Computed values

WV4TaC6 (P-6), (0001)-plane biaxial strain: +1.6% | DFT (r2SCAN) | a: 5.090 Å | cell length c: 5.414 Å | density: 8.757 g cm⁻³ | mean nearest-neighbor separation: 2.155 Å | shortest center-to-vertex distance in the W coordination polyhedron: 2.152 Å | largest W–ligand distance in the first coordination shell: 2.152 Å
CaMgSn2 (P4/mmm) | PET-OMat-S (machine-learned potential) | incompressibility: 38 GPa
Tl4V2O7 (P-3m1) | hybrid DFT (HSE06) | theoretical E_gap: 3.44 eV
AlNbO4 (aluminum orthoniobate) (P-4m2) | HSE03 | theoretical E_gap: 3.43 eV